[r2SCAN-D4//ωB97X-D3(BJ)] gas-phase dissociative electron attachment e⁻ + GeMe2(CF3) → GeMe2 + CF3⁻ (remark: not checked against measurements; a structure keeps a stray imaginary mode): 0 K thermochemical threshold energy = 0.64 eV
[PBEsol] HfO2 in the tetragonal P42/nmc structure with Ca replacing 6.25% of the cations, charge-balanced by vacancies on 3.12% of the O sites, fully relaxed, single Hf30Ca2O62 SQS (remark: not checked against measurements; the tetragonal cell is distorted, and is tetragonal only on average): tr(ε∞)/3 = 5.02
[ωB97M-V//ωB97X-D3(BJ)] the gas-phase ion-pair formation e⁻ + V(CF3)Cl3 → V(CF3)Cl2⁺ (rearranged) + Cl⁻ + e⁻ (remark: not checked against measurements): 0 K thermochemical threshold energy = 7.66 eV
[r²SCAN] one extra Ru atom in 7% F fluorosilicate glass (SiOF), in charge state 0, mean value across supercells (remark: the glass is a bond-switching model): Q_Bader(Ru) at the saddle point of the migration path = 0.18 e, net spin moment at the migration saddle point = 2 μB, shortest interatomic distance to Ru at the migration transition state = 2.22 angstrom, E_strain of the glass (transition state of migration) = 1.19 eV
[r2SCAN + spin-orbit coupling] CsCl-type BeRh, r2SCAN-optimized geometry: ρ₀ × λ, isotropic constant electron mean free path = 5.43 ×10⁻¹⁶ Ω m²
[rev-vdW-DF2] solid In(CH2tBu)(acac)(Me) (CH2tBu has SMILES CC(C)(C)[CH2-]), molecular solid, P21/c, 4 f.u. per primitive cell: ρ_calc = 1.566 g cm⁻³, unit cell dimension along the unique axis = 7.295 angstrom, lowest optic mode frequency at the Brillouin-zone centre = 28 cm^-1
[RPBE] diffusion of the Al vacancy along the Σ5 (310)[001] symmetric tilt grain boundary in CsCl-type RuAl (remark: not checked against measurements; not relaxed in its magnetic state): minimum migration barrier over directions, relative to the bulk value = -2.18 eV, migration barrier in the easiest direction minus the bulk's, plus the segregation energy = -3.29 eV
[RPBE//rev-vdW-DF2] reaction AlH(acac)* → Al(acac)* + H* on Al/Ir-terminated IrAl(110), acac: acetylacetonate (remark: this method puts whole depositions too far uphill; a bond is so stretched that an adsorbate may be little more than its pieces): reaction energy with each species adsorbed separately = -0.04 eV